α-cristobalite SiO2(101) slab with single (Q3) silanols at a coverage of 4.9 nm⁻², surface O atom (bonded to H and Si, and to Zr of the adsorbate; 0.3 Å below the adsorbate-free surface's top heavy atom) beside intact adsorbed ZrCl4, surface concentration Γ = 0.61 nm⁻² by r2SCAN+rVV10 => bonded O–H distance 0.97 Å, bonded O–Si distance 1.66 Å, interatomic distance of the O-Zr bond (substrate to adsorbate) 2.52 Å
O(2×2)/Ru(0001) surface with hcp-site O at 1/4 ML coverage, O atom (bonded to H and C; donating an H bond to O) of intact adsorbed CF3COOH, surface concentration Γ = 0.99 nm⁻² by r2SCAN+rVV10 => bonded O–H distance 1.03 Å, bonded O–C distance 1.29 Å, H···O hydrogen-bond length (as donor) 1.50 Å, height above the topmost non-hydrogen atom of the adsorbate-free surface 2.2 Å
surface-hydroxylated m-HfO2(-111) (2.3 OH_t and 2.3 OH_br per nm²), surface O atom (bonded to H and 3 Hf; donating an H bond to Cl; 1.1 Å below the adsorbate-free surface's top heavy atom) beside reacted Si(nPr)Cl3 (split into C3H7Cl2Si (on Hf and O) and Cl (on Hf)), surface concentration Γ = 0.76 nm⁻² by r2SCAN+rVV10 (remark: other products may be lower) => bonded O–H distance 0.98 Å, O-Hf bond length (min) 2.21 Å, O-Hf bond length (max) 2.43 Å, H···Cl hydrogen-bond length (as donor) 2.31 Å
OH/H-terminated Si(100)-(2×1) (one of each per dimer, all OH on the same side of the dimer row), O atom (in CH4O2S, which has no bond to the surface; bonded to H and S; donating an H bond to O) of reacted MeSO3H (split into CH4O2S (with no bond to the surface) and O (on Si)), surface concentration Γ = 0.85 nm⁻² by r2SCAN+rVV10 (remark: other products may be lower) => bonded O–H distance 0.98 Å, bonded O–S distance 1.64 Å, H···O hydrogen-bond length (as donor) 1.87 Å, height above the topmost non-hydrogen atom of the adsorbate-free surface 2.3 Å
clean NiAl(110) surface, O atom (bonded to H, and to 2 Al and Ni of the surface) of intact adsorbed OH, surface concentration Γ = 1.08 nm⁻² by r2SCAN+rVV10 => bonded O–H distance 0.97 Å, d(O–Al_surf) 1.94 Å, d(O–Ni_surf) 2.19 Å, height above the topmost non-hydrogen atom of the adsorbate-free surface 1.2 Å
hydroxylated α-Al2O3(0001), with 15.3 bridging OH per nm², surface O atom (bonded to H and 2 Al, and to Al of the adsorbate; donating 2 H bonds to O; 0.2 Å above the adsorbate-free surface's top heavy atom) beside intact adsorbed AlMe3, coverage 0.73 per nm² by r2SCAN+rVV10 => bonded O–H distance 0.99 Å, O-Al bond length (min) 1.90 Å, O-Al bond length (max) 2.17 Å, interatomic distance of the O-Al bond (substrate to adsorbate) 1.93 Å, closest H···O contact among donated hydrogen bonds 2.03 Å
bare (010) surface of NiSi (space group Pnma, b < a and b < c), O atom (bonded to H and C, and to Si of the surface; donating an H bond to O) of intact adsorbed hexafluoroacetylacetone (enol), surface concentration Γ = 0.89 nm⁻² by r2SCAN+rVV10 (remark: the thin slab distorts; the surface is metastable, as it has a lower form) => bonded O–H distance 1.04 Å, bonded O–C distance 1.49 Å, d(O–Si_surf) 1.83 Å, H···O hydrogen-bond length (as donor) 1.50 Å, height above the topmost non-hydrogen atom of the adsorbate-free surface 1.5 Å
hydroxylated monoclinic ZrO2(-111), with 4.5 bridging OH per nm², surface O atom (bonded to H and Zr, and to Si of the adsorbate; 0.9 Å above the adsorbate-free surface's top heavy atom) beside reacted SiHCl3 (split into Cl2HSi (on O and Zr) and Cl (on Zr)), coverage 0.75 per nm² by r2SCAN+rVV10 (remark: other products may be lower) => bonded O–H distance 0.96 Å, bonded O–Zr distance 2.27 Å, interatomic distance of the O-Si bond (substrate to adsorbate) 1.75 Å
a-InGaZnO4 (6.9 OH/nm²), O atom (in AlClHO; bonded to H and Al, and to Zn of the surface) of the adsorbed product of the step O-AlMeCl* + H2O → O-AlCl(OH)* + CH4 (earlier: AlMe2Cl monomer binds at O-H and loses Me as CH4), surface concentration Γ = 0.86 nm⁻² by r2SCAN+rVV10 (remark: one small patch, and a learned potential made the glass; the surface is metastable, as it has a lower form; the product may have lower forms) => bonded O–H distance 0.96 Å, bonded O–Al distance 1.79 Å, d(O–Zn_surf) 2.19 Å, height above the topmost non-hydrogen atom of the adsorbate-free surface 0.4 Å
hydroxylated hexagonal La2O3(0001) (10.0 OH/nm²), surface O atom (bonded to H and 3 La; 0.3 Å below the surface's top heavy atom; one of 10 alike) by r2SCAN+rVV10 (remark: one of several forms of this termination; the surface is metastable, as it has a lower form) => bonded O–H distance 0.96 Å, O-La bond length (min) 2.46 Å, O-La bond length (max) 2.78 Å
4H-SiC(0001) with a monolayer of OH (one on each top Si site), surface O atom (bonded to H and Si, and to Mo of the adsorbate; donating an H bond to O; level with the adsorbate-free surface's top heavy atom; one of 2 alike) beside the adsorbed product of the step O-H* + MoO2Cl2 → O-MoO2Cl* + HCl, surface concentration Γ = 1.02 nm⁻² by r2SCAN+rVV10 (remark: an idealized termination; the product may have lower forms) => bonded O–H distance 0.97 Å, bonded O–Si distance 1.68 Å, interatomic distance of the O-Mo bond (substrate to adsorbate) 2.51 Å, H···O hydrogen-bond length (as donor) 2.25 Å
uncovered (111) face of iridium, O atom (bonded to H and C, and to Ir of the surface) of intact adsorbed iPrOH, surface concentration Γ = 0.98 nm⁻² by r2SCAN+rVV10 => bonded O–H distance 0.97 Å, bonded O–C distance 1.47 Å, d(O–Ir_surf) 2.23 Å, height above the topmost non-hydrogen atom of the adsorbate-free surface 2.3 Å